Simulation summary

At the PBE level, Cu5S3Se2 (R3m, No. 160) shows a ΔH_f of -0.16 eV per atom.